Simulation summary

ZrTa3Zn2 in Fmm2 | r2SCAN | electronic DOS in a window of about ±0.2 eV centered on the Fermi energy 0.767 states/eV per atom | ħω_p (directional average) 3.529 eV | bulk resistivity × MFP, directional mean 12.73 10⁻¹⁶ Ω m²
YCo2P2 in I4/mmm, -1.6% biaxial strain in the (100) plane | OFR2 | electronic DOS in a window of about ±0.2 eV centered on the Fermi energy 0.377 states/eV per atom | spin polarization near the Fermi level 4.22 % | largest single-site spin moment (m_max) 0.667 Bohr magnetons | strain energy 8.292 meV atom⁻¹ | direction-averaged in-plane stress σip (positive for tension) -5.774 GPa
Au4BC in P4/mmm, no. 123 | HISS | electronic DOS in a window of about ±0.2 eV centered on the Fermi energy 0.400 states/eV per atom
B2 PdAl in Pm-3m, +3.38% shear strain between [110] and [001] | HSE06 | electronic DOS in a window of about ±0.2 eV centered on the Fermi energy 0.256 states/eV per atom | average Fermi velocity 12.67 10⁵ m/s | strain energy 3.346 meV atom⁻¹ | shearing stress (τ) 2.330 GPa